Calculations on the reaction Ru(C6H6)* + O* → Ru(cyclo[CCHCHCHCHCH])* + OH* on Ru(0001) with RPBE//rev-vdW-DF2 yield an E_a relative to separately adsorbed reactants of 2.03 eV.
With optB88-vdW//rev-vdW-DF2, we obtain for the reaction H2O* + I* → HI* + OH* on the Mo(321) surface (remark: the same calculation in rev-vdW-DF2 missed its lab check) an E_a relative to separately adsorbed reactants of 0.87 eV.